Task: estimate the RPBE result for the bcc Mo Σ13(510)[001] symmetric tilt GB with P solute (areal solute density 1.32 atoms/nm²) (remark: the same calculation in r2SCAN missed its lab check).
Answer: segregation energy at the most stable site, relative to the most stable site in bulk Mo (negative = bound) -2.30 eV